DFT results

| crystal | symmetry | case | functional | remark | effective activation energy for diffusion in the basal plane via the Pd antisite-vacancy pair at 300 °C (formation + migration) [eV] |
|---|---|---|---|---|---|
| Pd2Si (dipalladium silicide) | No. 189 | 0.2 at% Si above stoichiometry | RPBE + dilute-defect thermodynamics | the same calculation in r2SCAN missed its lab check on diffusion in compounds; a lower path may exist; may not be converged with the cell's size; the crystal distorts easily, so it may depend on the cell | 5.48 |